Q: What does PBE give for a (101) film of Hf2Ge (about 8 Å thick)?
A: The D(E) averaged from about 0.2 eV below to about 0.2 eV above EF is 0.714 states/eV per atom.

Q: What does PBEsol+SOC give for a (0001)-oriented hcp cadmium surface (thickness t = 5.6 Å)?
A: The D(E) averaged from about 0.2 eV below to about 0.2 eV above EF is 0.320 states/eV per atom.